r2SCAN molecular dynamics predicts that the recoil ejection of GeO from the surface of pristine Ge(100) in the p(2×2) buckled-dimer reconstruction after an uptake of 0.8 O atoms nm⁻² (outward-normal kick to the whole GeO group incl. shared ligands, 2 Ge-Ge and 1 O-Ge bonds to the surface, Ge 0.07 Å below the highest atom, 1.28 nm² cell, 0 K, single trajectory at 5.461 eV recoil) has a GeO kinetic energy perpendicular to the surface at 15.89 fs of 4.23 eV, a GeO kinetic energy perpendicular to the surface at 36.34 fs of 2.10 eV, a GeO kinetic energy perpendicular to the surface at 63.34 fs of 1.37 eV, a GeO kinetic energy perpendicular to the surface at 90.34 fs of 1.74 eV, a GeO kinetic energy perpendicular to the surface at 117.34 fs of 1.16 eV and a GeO kinetic energy perpendicular to the surface at 156.34 fs of 0.62 eV.